{"compound": "In2O3 in the amorphous phase", "system": "In atom (neighbours O at 2.11, 2.13, 2.13, 2.20 and 2.27 Å; nearest metal In at 3.19 Å; 2.39 Å from the defect) at an O vacancy (charge +2; the missing O was bonded to 4 In; nearest metals In at 2.2 Å, In at 2.4 Å, In at 2.4 Å, In at 2.7 Å and In at 4.0 Å)", "method": "r2SCAN", "remark": "not checked against measurements; a learned potential made the glass; without the cell's charged background, about 0.2 eV higher per unit of positive charge; with the core hole its sign may differ", "initial-state contribution to the In 1s binding energy shift from the average over In atoms in the defect-free film [eV]": 0.31, "In 1s binding energy shift without final-state effects, relative to the same atom in the absence of the defect [eV]": 0.21}